Calculated properties

According to SCAN, ZnAgCaSi2 (space group #119) (remark: doubtful: it includes the strain energy of another functional's geometry) has an energy of formation of -0.3 eV/atom. At the PET-OMat-S (machine-learned potential) level, LuLiS2 (space group #166) (-4.5% biaxial strain in the (0001) plane) shows a volume of 18 Å³/atom. At the SevenNet-0 (machine-learned potential) level, TiTlLiF6 (space group #149) (-1.5% biaxial strain in the (0001) plane) shows a volume of 17 Å³/atom. According to r2SCAN+D3(BJ), CuO2F (space group C2221) (-3% biaxial strain in the (001) plane) has a calculated band gap of 0.0 eV. At the Stillinger-Weber (force field) level, HgZn5SSe5 (space group #146) shows a bulk modulus of 73 GPa. At the PET-OMat-S (machine-learned potential) level, Au2PtMn (space group #123) (remark: not the ground state) shows a shear modulus (Hill average) of 46.65 GPa, a Young's modulus (Hill average) of 126.8 GPa, an elastic constant C11 of 197.4 GPa, an elastic constant C12 of 121.2 GPa, an elastic constant C13 of 132.9 GPa and an elastic constant C33 of 182.7 GPa. At the HSE06 hybrid DFT level, 8H-SiC (space group #186) (-2.4% biaxial strain in the (11-20) plane) shows a mean electron mass of 0.37 m_e. In the lab, unstrained SiC (α, P63mc) shows an electron mass of 0.62 m_e (weighted average over directions). According to r2SCAN meta-GGA, CoLaGe6 (space group #123) has a volume of 19 Å³/atom. According to rVV10, Ga2Te2ClBr (space group #2) (P-1 order with 100% unlike pairs) has an energy relative to the Cm order of -0.368 meV/atom. At the DFT (PBEsol) level, AlRuIn2O6 (space group #148) (on the lattice of Bi2RuAlO6) shows a net moment of 0.1 μB/atom. At the HSE06 hybrid DFT level, PtFeTa3 (space group #67) (on the lattice of Ta3FeNi) shows a net moment of 0.4 μB/atom. At the r2SCAN meta-GGA level, tetragonal MnKF3 (space group #140) (+1.5% uniaxial strain along [001]) (remark: not the ground state) shows a net moment of 1.0 μB/atom.